crystal  space group  system  method  remark  surface energy [J/m²]
Co3Ge2  #187  (11-20) slab, 5.9 Å thick film  SevenNet-0 (machine-learned potential)  -  1.22
FeCo2  P-3m1  (0001) surface, 12.3 Å film  LDA  doubtful: it includes the strain energy of another functional's geometry  2.73
IrPdSi2  Pmn21  (100) surface, 7.0 Å film  PBEsol  -  2.09
PtPdTe2  #160  (11-20) slab, 4.0 Å thick film  PBE  -  0.44
CuNi  #129  (001) slab, 7.0 Å thick film  PET-OMat-S (machine-learned potential)  -  1.66
rh-In2O3  -  (0001) slab, 4.9 Å thick film  PBEsol  doubtful: it includes the strain energy of another functional's geometry  1.16
ordered Si0.5Ge0.5O2  #65  (100) slab, 6.1 Å thick film  PW91  doubtful: it includes the strain energy of another functional's geometry  0.78
PbSnSSe  R3m  (11-20) surface, 6.3 Å film  PBE  doubtful: it includes the strain energy of another functional's geometry  0.37
K2S  #225  (111) slab, 8.3 Å thick film  vdW-DF-cx  doubtful: it includes the strain energy of another functional's geometry  0.27
η-Sn4Au  #68  (110) slab, 5.7 Å thick film  PBEsol  -  0.48
CoFeMn2  #71  (010) slab, 3.9 Å thick film  MEAM (force field)  -  1.82
cuprite-type Ag2O  -  (111) slab, 5.4 Å thick film  PBE+D4  doubtful: it includes the strain energy of another functional's geometry  0.74